wurtzite AlN in No. 186, pair made of oxygen substituting for nitrogen and zirconium substituting for aluminum (O$_{N}$–Zr$_{Al}$), charge +1, spin 1/2, about Cs symmetry, nucleus: Al with 4 N at 1.87 to 1.90 Å, 3.3 Å from the atom with the most spin by r2SCAN on HSE06 geometries => e²qQ/h of ²⁷Al -2.07 MHz, net unpaired spin inside the atomic Voronoi polyhedron 0.015 electrons
alpha-Al$_{2}$O$_{3}$, pair made of chlorine substituting for oxygen and a native oxygen interstitial (Cl$_{O}$–O$_{i}$), charge 0, spin 1/2, about C1 symmetry, nucleus: Al with 7 O at 1.87 to 2.18 Å, 1.95 Å from the atom with the most spin by HSE (remark: this charge is never the stable one) => e²qQ/h of ²⁷Al 2.89 MHz, quadrupole asymmetry parameter 0.41, net unpaired spin inside the atomic Voronoi polyhedron -0.008 electrons, integrated s spin density inside the atomic PAW sphere -0.003 electrons, l = 1 component of the spin population in the atom's PAW sphere -0.004 electrons, d-orbital spin population in the atom's PAW sphere -0.001 electrons